Simulation summary

formula & symmetry & system & theory & remark & result & experiment \\
\hline
LiBeSb & F-43m, cubic & - & HSE06 hybrid DFT & - & calculated E$_{gap}$ 1.53 eV & - \\
Ag$_{3}$PSe$_{4}$ & I-42m, tetragonal & - & r2SCAN+rVV10 & - & formation energy -0.11 eV per atom & - \\
NaCa$_{2}$C$_{6}$S$_{2}$ & R3m, rhombohedral & spin-orbit: if heavy & r2SCAN meta-GGA & - & phonon-limited resistivity at 300 K along the most conductive direction (r2SCAN, with any spin-orbit correction) 6.81 uOhm cm; ρ$_{max}$/ρ$_{min}$ over directions (r2SCAN, SOC-corrected where applicable) 538.30; ρ$_{ph}$(77 K) from Ziman's resistivity formula 0.69 uOhm cm; d ln ρ$_{e}$-ph/dT at T = 300 K (r2SCAN, SOC-corrected where applicable) 0.685 % per K; r2SCAN Drude scattering time τ of electrons at 300 K, including any SOC correction 40.6 fs; ω$_{p}$ (r2SCAN + SOC correction, if any) 3.44 eV & - \\
Ba$_{2}$HfO$_{4}$ & I4/mmm, tetragonal & - & r2SCAN meta-GGA & - & static dielectric constant κ 29.1 & - \\
copper monoxide (CuO) & P6$_{2}$22, hexagonal & - & r2SCAN+U & - & density 6.73 g cm⁻³; E$_{compound}$ − E$_{competing}$ phases 80 meV per atom & CuO (tenorite, C2/c): density = 6.4 g/cm³ \\
La$_{4}$Sc$_{3}$AlO$_{12}$ & P2$_{1}$/c, monoclinic & - & HSE06 hybrid DFT & - & calculated E$_{gap}$ 5.91 eV & - \\
TlSrMg$_{3}$V$_{3}$O$_{12}$ & C2/c, monoclinic & - & r2SCAN meta-GGA & - & formation energy -2.75 eV per atom & - \\
CsRbTlAsTe3 & P213 & (310) surface & r2SCAN+rVV10 & - & γ$_{surf}$ 0.28 J/m² & - \\
Cu6HfTaTe7I & R3m & - & r2SCAN meta-GGA & - & bulk modulus 29 GPa & - \\
Sc-Nb-Ir-Bi compound ScNbIr2Bi2 & P-4m2 & temperature: 300, grain: 50 & Boltzmann equation in PET-MAD, on a structure that the potential relaxed and DFT didn't & - & relative coherence contribution to the lattice thermal conductivity at 300 K (BTE, machine-learned potential) 0.67 %; fraction of the scattering of heat-carrying phonons arising from four-phonon (4ph) processes at 300 K in a Boltzmann transport calculation with a machine learning interatomic potential (MLIP) 7.1 %; Λ$_{50}$ at 300 K (phonon BTE, MLIP) 52.2 nm; a-axis lattice thermal conductivity at 300 K (BTE, machine-learned potential) 6.50 W/m·K; κ$_{lat}$ along the b axis at 300 K from the phonon Boltzmann equation with a machine-learned potential 6.50 W/m·K; phonon thermal conductivity along the c axis at 300 K from the BTE with an ML potential 6.27 W/m·K & - \\
Zn$_{3}$Ta$_{2}$N$_{3}$ & R-3m, rhombohedral & - & r2SCAN, from the optical spectrum & - & Drude plasma frequency 4.48 eV & - \\
Pd$_{9}$Zn$_{10}$ & Immm, orthorhombic & - & r2SCAN meta-GGA & - & calculated E$_{gap}$ 0.00 eV & - \\
Nb6NiAl & Pm-3 & - & anisotropic Eliashberg theory in PBEsol & - & T$_{c}$ (aniso. Eliashberg) 23.7 K & - \\
Gd$_{3}$NbO$_{7}$ & Ama2, orthorhombic & - & r2SCAN meta-GGA & the magnetic order is undecided & net spin moment 0.00 μ_B/atom & - \\
TaGeSb & P4/nmm, tetragonal & - & r2SCAN+rVV10 & - & calculated E$_{gap}$ 0.00 eV & - \\
Bi$_{2}$O(SeO$_{3}$)$_{2}$ & P4$_{2}$/ncm, tetragonal & - & r2SCAN meta-GGA & - & r2SCAN-calculated ε$_{inf}$ 5.17 & - \\
Ti$_{2}$IrCuGe$_{2}$ & I-42d, tetragonal & - & HSE06 hybrid DFT & - & net spin moment 0.00 μ_B/atom & - \\
hafnium oxysulfide (HfOS) & P4/nmm, tetragonal & - & DD-RSH-CAM with spin-orbit coupling & - & calculated bandgap difference (lowest direct − fundamental, DD-RSH-CAM) 0.00 eV & - \\
MnNi2Ge3 & Pnma & (101) surface & r2SCAN meta-GGA & - & E$_{vac}$ − E$_{F}$ 4.63 eV & - \\
HgGaAlSiAs$_{4}$ & I-4, tetragonal & (100) face & r2SCAN meta-GGA & - & ionisation energy 5.22 eV & - \\
BaCuBSe$_{3}$ & P2$_{1}$, monoclinic & - & HSE06 hybrid DFT & - & formation energy -0.93 eV per atom & - \\
SrPd$_{2}$Al$_{2}$ & P4/nmm, tetragonal & - & r2SCAN meta-GGA & - & mean imaginary relative permittivity ε″ due to interband transitions in the 800–2500 nm range 43.8; average 700–1350 nm optical absorption per particle volume for a small spherical nanoparticle in water 3.6 μm² per μm³; average 400–700 nm optical absorption per particle volume for a small spherical nanoparticle in water 37.1 μm² per μm³ & - \\
ScAl$_{3}$N$_{4}$ & Pmn2$_{1}$, orthorhombic & - & r2SCAN meta-GGA & - & shear modulus μ 94 GPa; Young's modulus 241 GPa & - \\
silver chromium diselenide (AgCrSe$_{2}$) & R3m, rhombohedral & temperature: 300 & Boltzmann equation in PET-OMat, on a structure that the potential relaxed and DFT didn't & - & avg. phonon linewidth/frequency (300 K, BTE, ML potential) 36.66 % & - \\
AlZrTe & P4/nmm, tetragonal & - & r2SCAN+rVV10 & - & average volume per atom 22.2 Å³ per atom & - \\
BaSrCu$_{2}$As$_{2}$ & P-3m1, trigonal & - & r2SCAN meta-GGA & - & shear modulus μ 42 GPa; Young's modulus 102 GPa & - \\
Hf$_{3}$CN & R3m, rhombohedral & gap: HSE06, wavelength: 193, period: 100, width: 30, height: 150 & Meep, on PBEsol & - & WGP extinction ratio at 193 nm 27.7 dB; TM transmittance of the wire-grid polarizer at 193 nm 28 % & - \\
Sr$_{5}$Rh$_{2}$Pd$_{2}$Ge$_{4}$H$_{5}$F & I-4m2, tetragonal & - & r2SCAN meta-GGA & - & shear modulus μ 32 GPa; Young's modulus 81 GPa & - \\
Sn$_{2}$As$_{2}$S$_{5}$ & P-3m1, trigonal & - & r2SCAN meta-GGA & - & density 4.48 g cm⁻³; E$_{compound}$ − E$_{competing}$ phases 209 meV per atom; cohesive energy 3.16 eV per atom & - \\
hafnium zirconate (HfZrO$_{4}$) & P-4m2, tetragonal & - & r2SCAN meta-GGA & - & r2SCAN-calculated ε$_{inf}$ 4.90 & - \\
HoTm$_{6}$S$_{8}$ & Fm-3m, cubic & - & r2SCAN meta-GGA & - & bulk modulus 94 GPa & - \\
Tl$_{2}$PbVO$_{4}$ & P2$_{1}$/m, monoclinic & - & r2SCAN+U & - & bulk modulus 28 GPa & - \\